FrZn$_2$F$_6$ [P-31m] | r2SCAN meta-GGA | field gradient Vzz (Fr) -27.0 ×10²¹ V/m² | field gradient's asymmetry (Fr) 0.00 | field gradient Vzz (Zn) 0.88 ×10²¹ V/m² | field gradient's asymmetry (Zn) 0.00 | quadrupole coupling size (Zn) 2.61 MHz | highest NQR line (Zn) 0.783 MHz
NbGa$_2$Al [I4/mmm] | r2SCAN meta-GGA | field gradient Vzz (Nb) -5.26 ×10²¹ V/m² | field gradient's asymmetry (Nb) 0.00 | quadrupole coupling size (Nb) 40.7 MHz | highest NQR line (Nb) 6.78 MHz | field gradient Vzz (Ga) -4.32 ×10²¹ V/m² | field gradient's asymmetry (Ga) 0.00
Rb5ScO4 [Pmmn] | r2SCAN meta-GGA | field gradient Vzz (Sc) 2.37 ×10²¹ V/m² | field gradient's asymmetry (Sc) 0.31 | quadrupole coupling size (Sc) 12.6 MHz | highest NQR line (Sc) 2.67 MHz
Sr$_6$ScAl(BO$_3$)$_6$ [R-3] | r2SCAN meta-GGA | field gradient Vzz (Sr) -5.77 ×10²¹ V/m² | field gradient's asymmetry (Sr) 0.31 | quadrupole coupling size (Sr) 42.6 MHz | highest NQR line (Sr) 7.04 MHz | field gradient Vzz (Sc) -1.43 ×10²¹ V/m² | field gradient's asymmetry (Sc) 0.00
Zn$_2$GeAs$_4$ [Pnma] | r2SCAN meta-GGA | field gradient Vzz (Zn) 4.06 ×10²¹ V/m² | field gradient's asymmetry (Zn) 0.33 | quadrupole coupling size (Zn) 12.0 MHz | highest NQR line (Zn) 3.52 MHz | field gradient Vzz (Ge) 1.63 ×10²¹ V/m² | field gradient's asymmetry (Ge) 0.55
Ti$_4$GaC$_3$ MAX phase | r2SCAN meta-GGA | field gradient Vzz (Ga) -15.0 ×10²¹ V/m² | field gradient's asymmetry (Ga) 0.00 | quadrupole coupling size (Ga) 62.0 MHz | highest NQR line (Ga) 31.0 MHz
HfCuGa$_5$ [P4/mmm] | r2SCAN meta-GGA | field gradient Vzz (Hf) -6.75 ×10²¹ V/m² | field gradient's asymmetry (Hf) 0.00 | quadrupole coupling size (Hf) 550 MHz | highest NQR line (Hf) 118 MHz | field gradient Vzz (Cu) 1.37 ×10²¹ V/m² | field gradient's asymmetry (Cu) 0.00
Sc4AsS3 [Cmmm] | r2SCAN meta-GGA | field gradient Vzz (As) 0.28 ×10²¹ V/m² | field gradient's asymmetry (As) 0.25 | quadrupole coupling size (As) 2.12 MHz | highest NQR line (As) 1.07 MHz